| Compound | Case | Method | Remark | Result |
|---|---|---|---|---|
| Ir(111), with a quarter layer of O in fcc hollows (2×2) | Br atom (bonded to Br) of intact adsorbed Br2, coverage 0.98 per nm² | PBEsol ΔSCF on r2SCAN+rVV10 geometries | not checked against measurements; at best metastable, as a reacted form is lower | ΔEB(Br 3d5/2) vs. Br bonded to Br in Br2(g), Φ of the adsorbate-free surface added -4.77 eV |
| (0001) face of ruthenium with 25% of its hcp hollows filled by oxygen in a 2×2 superstructure | Br atom (in Br2Si; bonded to Si, and to Ru of the surface) of reacted SiBr4 (split into Br2Si (on O and Ru) and 2 × Br (on Ru)), surface coverage 0.99 nm⁻² | PBEsol ΔSCF on r2SCAN+rVV10 geometries | not checked against measurements; other products may be lower | Br 3d5/2 binding energy shift relative to Br bonded to Si in gas-phase SiBr4 (work function of the adsorbate-free surface added) -2.24 eV |
| bare Cu(111) | Br atom (bonded to 3 Cu of the surface; one of 2 alike) of reacted SnBr4 (split into Br2Sn (on Cu) and 2 × Br (on Cu)), coverage 1.14 per nm² | r2SCAN ΔSCF on r2SCAN+rVV10 geometries | not checked against measurements; other products may be lower | Br 3d5/2 binding energy shift relative to Br bonded to Sn in gas-phase SnBr4 (work function of the adsorbate-free surface added) -2.69 eV; ΔBE_initial(Br 3d5/2) vs. Br bonded to Sn in SnBr4(g), with Φ of the adsorbate-free surface added -0.11 eV; Br 3d5/2 core-level shift minus its initial-state part, both relative to Br bonded to Sn in gas-phase SnBr4 and with the adsorbate-free surface work function added -2.58 eV |
| OH-terminated amorphous HfO2 (6.7 OH nm⁻²) | Br atom (bonded to Hf, and to Hf of the surface) of intact adsorbed HfBr4, surface coverage 0.84 nm⁻² | PBEsol ΔSCF on r2SCAN+rVV10 geometries | not checked against measurements; one small patch, and a learned potential made the glass | ΔEB(Br 3d5/2) relative to Hf-bonded Br in HfBr4 gas -2.87 eV |
| bare Si(100) in the p(2×2) buckled-dimer reconstruction | Br atom (bonded to Si of the surface) of reacted TiBr4 (split into Br3Ti (on Si) and Br (on Si)), surface coverage 0.85 nm⁻² | HSE06 ΔSCF on r2SCAN+rVV10 geometries | not checked against measurements; other products may be lower | ΔEB(Br 3d5/2) relative to Ti-bonded Br in TiBr4 gas -2.16 eV |
| hydroxylated (0001) surface of α-Al2O3 with a bridging OH density of 15.3 nm⁻² | Br atom (bonded to Hf; accepting 2 H bonds from O; one of 4 alike) of intact adsorbed HfBr4, surface coverage 0.73 nm⁻² | r2SCAN ΔSCF on r2SCAN+rVV10 geometries | not checked against measurements | ΔEB(Br 3d5/2) relative to Hf-bonded Br in HfBr4 gas -3.79 eV; Br 3d5/2 binding-energy shift excluding final-state relaxation, relative to Br bound to Hf in gaseous HfBr4 -2.87 eV; final-state component ΔE_final of the Br 3d5/2 shift from Br bonded to Hf in HfBr4 gas -0.92 eV |
| clean (110) surface of RuAl | Br atom (bonded to Ti, and to Ru of the surface; one of 4 alike) of intact adsorbed TiBr4, surface coverage 1.00 nm⁻² | r2SCAN ΔSCF on r2SCAN+rVV10 geometries | not checked against measurements; partly dissociated, with a bond stretched by over 18%; at best metastable, as a reacted form is lower | Br 3d5/2 binding energy shift relative to Br bonded to Ti in gas-phase TiBr4 (work function of the adsorbate-free surface added) -2.45 eV; ΔBE_initial(Br 3d5/2) vs. Br bonded to Ti in TiBr4(g), with Φ of the adsorbate-free surface added -0.25 eV; Br 3d5/2 core-level shift minus its initial-state part, both relative to Br bonded to Ti in gas-phase TiBr4 and with the adsorbate-free surface work function added -2.20 eV |